Computed values

When a free-standing ZrO2 slab (parent phase: polar orthorhombic Pca21, orientation: (010), cation layers: 4) (polar axis ∥ c, double-sided H2O adsorption at 2 per 27 Å² per face) is calculated with r²SCAN+rVV10 (remark: this method missed its lab check; the bare film is only metastable; it may have no barrier to the lower form; only metastable), the reaction energy per H2O taken up by the bare film (negative if exothermic) is -1.843 eV.
We ran one-shot HSE06 on r²SCAN+rVV10 orbitals and geometries on a free-standing (112) film of 8 cation layers cut from tetragonal (P42/nmc) HfO2 (indexed on a 3.6 × 3.6 × 5.2 Å cell, with 1 HF taken up on each face per 36 Å² cell) (remark: not checked against measurements; the bare film is only metastable; it may have no barrier to the lower form; only metastable) and found that its reaction energy per HF taken up by the bare film (negative if exothermic) is -3.098 eV.
When a free-standing Hf0.5Zr0.5O2 slab (parent phase: polar orthorhombic Pca21, orientation: (100), cation layers: 6) (polar c axis, alternating Hf/Zr planes, 1 × (O → 2 Cl) per 26 Å² surface cell on each side) is calculated with one-shot HSE06 on r²SCAN+rVV10 orbitals and geometries (remark: not checked against measurements; the bare film is only metastable), the reaction energy relative to the bare film per O replaced by 2 Cl, consuming HCl and releasing H2O (negative if favorable) is -0.684 eV and the ionization energy shift with respect to the bare film (referenced to the bulk band edge, average of both faces) is 0.68 eV.